{"compound": "Cs2CuSbCl6", "space_group": "Fm-3m", "system": "interstitial H", "method": "the study of a defect (r²SCAN+rVV10, against HSE06's band edges)", "E_form (mid-gap Fermi level, growth conditions favoring the defect) [eV]": 1.66, "formation energy of H_i⁺ at the VBM [eV]": 1.35}
{"compound": "(311)-oriented Cu2ZrGa surface", "space_group": "Fm-3m", "method": "PBE", "specific surface energy [J/m²]": 1.52}